First-principles data

With GGA-PBEsol, we obtain for Ba2SrO3 [Cmcm] a polycrystalline transverse sound velocity of 2.361 km s⁻¹ and a θ_D from elastic constants of 296.1 K.
With PET-OMat-S (machine-learned potential), we obtain for Mg2LaYZn4In2 [C222] a polycrystalline transverse sound velocity of 2.072 km s⁻¹ and a θ_D from elastic constants of 245.9 K.
Calculations on Sc2SSe2 [Immm] with r²SCAN yield a polycrystalline transverse sound velocity of 3.065 km s⁻¹ and a θ_D from elastic constants of 353.9 K.
Calculations on Sr2Ca2Zn2Bi3As [Cm] with GGA-PBEsol yield a polycrystalline transverse sound velocity of 2.002 km s⁻¹ and a θ_D from elastic constants of 215.8 K.